We ran r2SCAN+U+rVV10 on monoclinic LiTlFe$_2$I$_8$ (C2/m) and found that its computed direct gap E$_g$^dir is 1.36 eV and its computed SOC-corrected band gap is 1.21 eV.